crystal	symmetry	case	theory	remark	result	measured
NaBiO2	C2/m	-	DFT-r2SCAN	-	calculated energy band gap 1.89 eV	-
MgPt3N3F3	Pm	-	PET-MAD-S 1.6 (machine-learned potential)	-	heat of formation -0.56 eV per atom	-
Ni3Ru7	Amm2, No. 38	-1.6% (100) biaxial strain	DFT-PBE	-	electronic DOS in a window of about ±0.2 eV centered on the Fermi energy 1.117 states/eV per atom; strain-induced change in total energy 12.64 meV/atom; mean biaxial stress (tension positive) -9.863 GPa	-
Bi2Sn2Ni3	Cm, No. 8	-	DFT (LDA)	-	B_0 110 GPa	-
SnBaO3	I4/m, No. 87	in the BaTiO3 lattice	DFT-r2SCAN	-	mean NN distance 2.091 angstrom; mean distance between the tin site and the 4 closest atoms 2.016 angstrom	-
Ga2InP3	R3, No. 146	-	DFT-PBEsol	-	calculated energy band gap 0.91 eV	-
FeB2N3	R32, No. 155	FM ordering	DFT-r2SCAN	doubtful: it includes the strain energy of another functional's geometry	heat of formation -0.47 eV per atom	-
In2BP3	P3m1	-	PET-OMAD-S (machine-learned potential)	-	mean atomic volume 20.5 Å³/atom	-
Al7YN8	P4/mmm, No. 123	under 4.5 GPa	DFT-PBEsol	-	mean atomic volume 9.2 Å³/atom	-
PtGe2	Pnnm, No. 58	-	DFT (LDA)	-	electronic DOS in a window of about ±0.2 eV centered on the Fermi energy 0.374 states/eV per atom	-
body-centered cubic W	-	-	DFT-PBE	-	B_0 307 GPa	bulk modulus 311 GPa (293 K)
hexagonal NiCsF3	-	-	PBE+U	-	a 6.337 angstrom; unit cell dimension c 5.285 angstrom	a = 6.21 Å